Computed values

compound & symmetry & system & functional & remark & result \\
\hline
ordered GeSe$_{0.25}$S$_{0.75}$ & P$\bar{1}$, no. 2 & iron substitutional on germanium, site 2i at 0.38 0.25 0.88 & r²SCAN+rVV10 with HSE06 band edges & further charges may be stable & no-phonon line energy for hole trapping by the defect in charge state -1 1.12 eV; structural relaxation energy after a defect of charge -1 captures a hole 0.24 eV; mean phonon energy E$_{ph}$ for capture of a hole by the -1 charge state 21 meV; emission peak energy for radiative hole capture in charge state -1 0.88 eV; emission bandwidth at room temperature for hole capture by a center of charge -1 0.27 eV \\
Al4B6O15 & R3 & interstitial B & r²SCAN with HSE06 band edges & further charges may be stable & zero-phonon line for electron capture in charge state +1 3.90 eV; Franck–Condon relaxation energy on electron trapping by the +1 charge state 1.47 eV; average phonon energy ⟨ħω⟩ for electron trapping at a defect of charge +1 145 meV; photoluminescence peak energy for radiative recombination of a conduction-band electron with the defect in charge state +1 2.43 eV; emission FWHM at room temperature for electron capture in charge state +1 1.09 eV \\